Within TASK, a regular C-C bond with added 2 H near the interface of SiO2 on the polar faces of 4H-SiC (model 4) (1.1 Å into the 4H-SiC from interface 1, the Si face, (0001), of 4H-SiC against SiO2) (remark: one site in one model; one charge is only metastable; the defect moves or rebonds away from this site; the same calculation in HSE06 missed its lab check) is found to have a (+2/0) charge transition level above the VBM of 4H-SiC of -0.16 eV, a (+1/0) charge transition level above the VBM of 4H-SiC of -0.85 eV, a (0/-1) charge transition level above the VBM of 4H-SiC of 4.08 eV and a (0/-2) charge transition level above the VBM of 4H-SiC of 3.16 eV.